Simulation summary

α-Si<sub>3</sub>N<sub>4</sub>, Re atom occupying a Si lattice site (Re<sub>Si</sub>), on the 6c site with 4 N neighbours at a mean 1.74 Å / r²SCAN with HSE06 band edges / highest stable charge 2 e
gas-phase dissociative electron attachment e⁻ + Ti(SiMe3)Cl3 → Ti(SiMe3)Cl2⁻ + Cl / PBE0-D3(BJ)//ωB97X-D3(BJ) (remark: not checked against measurements) / thermochemical threshold energy at 0 K 2.52 eV
arsenic–lead neutral-atom pair in isolation, lowest electronic state found, relative to the separate atoms / scalar-relativistic Hartree-Fock (remark: not checked against measurements; lacks spin-orbit coupling, which matters here) / interaction energy (1.1 Å apart) 148.0 eV / interaction energy (1.2 Å apart) 95.28 eV / interaction energy (1.3 Å apart) 62.23 eV / interaction energy (1.4 Å apart) 40.98 eV / interaction energy (1.5 Å apart) 27.02 eV / interaction energy (1.6 Å apart) 17.70 eV
Sc-doped polar orthorhombic Hf<sub>0.5</sub>Zr<sub>0.5</sub>O<sub>2</sub> (Pca2₁) with Sc on 6.25% of cation sites and charge-compensating vacancies on 1.56% of O sites, clamped to the polar phase's (111) plane at +1% biaxial strain, in its own lowest orientation, one quasi-random Hf15Zr15Sc2O63 cell / r2SCAN (remark: not checked against measurements) / shortest edge of the pseudocubic cell 5.067 Å / middle edge of the pseudocubic cell 5.111 Å / longest edge of the pseudocubic cell 5.276 Å
interstitial C at the coincidence interface of tetragonal MoSi2(110) with N-terminated wurtzite AlN(000-1), one solute atom per 0.71 nm², matched at 4:9 surface cells, rotated by 0.1°, AlN strained by -2.8% and -3.1% / r2SCAN (remark: this method missed its lab check; an idealized interface, with no sites tried inside the AlN; the fracture surfaces are metastable; the conductor would break within itself first; includes a transfer of charge that parted faces wouldn't have) / Rice-Wang change in the work of separation per solute atom (negative if embrittling) (solute on the AlN fracture surface) -2.41 eV / change in the work of separation per area (solute on the AlN fracture surface) -0.55 J/m²
amorphous indium gallium oxide with an atomic In:Ga ratio of 1:1, O atom (neighbours Ga at 1.85 Å (which has 5 O), In at 2.07 Å (5 O), In at 2.09 Å (6 O)), defect-free, quenched sample 2, 1 eV broadening, energy scale calibrated to ZnO's measured peak / r²SCAN with half a core hole (remark: such values missed their lab check; a learned potential made the glass) / onset of the O K-edge absorption (where the cross-section reaches 0.25 Mb) 531.47 eV / centroid of the O K-edge absorption (over 528 to 548 eV) 539.21 eV / peak energy of the O K-edge absorption (1st of 3 peaks) 533.2 eV / peak energy of the O K-edge absorption (2nd of 3 peaks) 540.3 eV / peak energy of the O K-edge absorption (3rd of 3 peaks) 546.2 eV
gas-phase dissociative electron attachment e⁻ + dmp → CH2NMe2⁻ + C2H4, parent molecule: 3-dimethylaminopropyl radical / B2GP-PLYP-D3(BJ)//ωB97X-D3(BJ) (remark: not checked against measurements) / thermochemical threshold energy at 0 K 0.94 eV
diamond-cubic Ge (Fd-3m), vacancy of Ge, at the measured lattice, charge -3, spin 1/2, about C1 symmetry, nucleus: Ge with 4 Ge at 2.45 to 2.48 Å, 7.53 Å from the atom with the most spin / HSE06 (remark: probably depends on the cell's size; sensitive to the k-mesh; the isotropic part lacks core polarization) / principal ⁷³Ge hyperfine value (smallest in size) -6.28 MHz / principal ⁷³Ge hyperfine value (middle in size) -6.54 MHz / principal ⁷³Ge hyperfine value (largest in size) -12.2 MHz